Calculated properties

| Compound | Space group | System | measured | Method | Result |
|---|---|---|---|---|---|
| Mg3Pd3Ga2 | Cmcm | (110) surface, 7.7 Å film | - | optB88-vdW | work function 3.62 eV |
| Nb2Sn3S6Se4 | #8 | 2D form, 1-layer | - | r2SCAN+D3(BJ) | mean distance to the nearest neighbour 2.510 Å; height between the outermost atoms 3.264 Å; lattice constant a 3.647 Å; lattice constant b 33.02 Å |
| Sc2FePt | #123 | (110) facet, 9.0 Å thick | - | r2SCAN | density of states within about 0.2 eV of the Fermi level 0.670 states/eV per atom; spin polarisation near the Fermi level -5.82 %; largest spin moment on one atom 2.886 μB |
| HfO2 | #60 | - | HfO2 (phase not stated): formation enthalpy = -271 kcal/mol (298 K) | PBEsol | energy of formation -3.65 eV per atom |
| La2LuScO6 | #156 | (11-20) facet, 3.7 Å thick | - | HSE06 | ionization potential 4.81 eV |
| La4Y4Sc | #139 | - | - | PBEsol+SOC | lowest optical phonon at the zone centre (negative if imaginary) 59.08 cm⁻¹ |
| Mn2ZnAl | #123 | - | - | PET-OMat-S (machine-learned potential) | shear modulus (Hill average) 70.83 GPa; Young's modulus (Hill average) 174.2 GPa; elastic constant C11 181.5 GPa; elastic constant C12 58.87 GPa; elastic constant C13 85.52 GPa; elastic constant C33 144.8 GPa |
| Nb5Mo | P4/mmm | (110) surface, 9.2 Å film | - | HISS | computed band gap 0.00 eV |
| MnFe5PdNi3 | P4mm | - | - | PBEsol+DMFT | largest lasting moment of a d shell in the paramagnet 3.147 μB; largest instantaneous moment of a d shell 3.429 μB |
| Al2AsSb | #26 | (010) facet, 14.4 Å thick | - | HSE06 | surface energy 0.60 J/m² |
| ZnIn2S4 | #160 | - | ZnIn2S4 (phase not stated): optical gap = 2.58 eV (powder, direct Tauc plot, solvothermal in ethylene glycol at 120 C, diffuse reflectance) | v2-sregTM | computed band gap 0.44 eV |
| Ca6LaTe8 | #139 | neutral Te vacancy defect (6-fold site), calculated in a cell of 30 atoms | - | PBEsol | density of states within about 0.4 eV of the Fermi level 0.059 states/eV per atom |